formula, symmetry, system, theory, result
Li2Ba2ZrS5, C2/m, "(010) face, 4.0 Å thick layer", DFT-HSE06, mean distance to the nearest neighbour 2.469 Å; distance between the film's outermost nuclei 3.576 Å; shortest distance between two atoms 2.252 Å
VWSn, I4/mmm, "(110) surface, 6.7 Å film", DFT-PBEsol, mean distance to the nearest neighbour 2.619 Å; distance between the film's outermost nuclei 4.994 Å; shortest distance between two atoms 2.537 Å
SrRuGa, P4/nmm, "(101) face, 7.5 Å thick layer", DFT-r2SCAN, mean distance to the nearest neighbour 2.619 Å; distance between the film's outermost nuclei 6.600 Å; shortest distance between two atoms 2.436 Å
SrPtZn, -, "(10-10) film, about 12 Å thick (on the ordered crystal's own axes), with La for the outermost Sr", DFT-PBEsol, mean distance to the nearest neighbour 2.742 Å; height between the outermost atoms 11.30 Å; distance from a replaced site to the nearest atom of the rest of the film 2.803 Å
PdAg4Sn, -, "(100)-oriented film, thickness t ≈ 9 Å (ordered-cell indices), Ni substitution at the outermost Ag sites", DFT-PBEsol, mean distance to the nearest neighbour 2.575 Å; height between the outermost atoms 5.579 Å; distance from a replaced site to the nearest atom of the rest of the film 2.560 Å
MgBe2S3, Cc, "(010) face, 5.5 Å thick layer", DFT-HSE06, mean distance to the nearest neighbour 2.089 Å; distance between the film's outermost nuclei 3.654 Å; shortest distance between two atoms 1.996 Å
YScPd4Sn2, R-3m, "(11-20) face, 4.6 Å thick layer", DFT-r2SCAN, mean distance to the nearest neighbour 2.692 Å; distance between the film's outermost nuclei 2.651 Å; shortest distance between two atoms 2.586 Å
NiAuSn4, P4/mmm, "(101) surface, 3.7 Å film", DFT-r2SCAN, mean distance to the nearest neighbour 2.671 Å; distance between the film's outermost nuclei 1.911 Å; shortest distance between two atoms 2.594 Å
Pd3AuSn2Sb6, R-3, "(0001) face, 11.3 Å thick layer", DFT-r2SCAN, mean distance to the nearest neighbour 2.694 Å; distance between the film's outermost nuclei 9.670 Å; shortest distance between two atoms 2.643 Å
Cs4IrO4, C2/m, "(010) surface, 13.3 Å film", DFT-r2SCAN, mean distance to the nearest neighbour 2.336 Å; distance between the film's outermost nuclei 12.40 Å; shortest distance between two atoms 1.882 Å
Y4SnC2Bi, P-6m2, "(11-20) surface, 7.2 Å film", DFT-r2SCAN, mean distance to the nearest neighbour 2.495 Å; distance between the film's outermost nuclei 6.368 Å; shortest distance between two atoms 2.281 Å
Zr2Ni7, C2/m, "(001) face, 11.9 Å thick layer", DFT-r2SCAN, mean distance to the nearest neighbour 2.445 Å; distance between the film's outermost nuclei 9.997 Å; shortest distance between two atoms 2.325 Å